Computed values

Ge(100)-(2×1), with one H on each dimer atom, reaction Ge-H* + SiCl4 → Ge-Cl* + SiHCl3, 1.28 nm² cell
functional: r2SCAN+rVV10
dTS(Ge–Cl) of the bond formed in the reaction: 2.55 Å
dTS(Si–H) of the bond formed in the reaction: 1.56 Å
dTS(Ge–H) of the bond cleaved in the reaction: 1.98 Å
dTS(Si–Cl) of the bond cleaved in the reaction: 2.21 Å
lower limit of the transition-state imaginary frequency: 122 cm-1
ZPE correction to the transition-state energy, relative to the separated reactants: 0.02 eV